Computed values

La8NSe4S3 (space group R-3m, rhombohedral); r²SCAN+rVV10; number of electrons in occupied 5d states per La atom 1.8; centroid of the occupied La 5d PDOS (EF = 0) -2.94 eV; number of electrons in occupied 4f states per La atom 0.2; centroid of the occupied La 4f PDOS (EF = 0) -2.46 eV; number of electrons in occupied 2p states per N atom 4.0; centroid of the occupied N 2p PDOS (EF = 0) -2.95 eV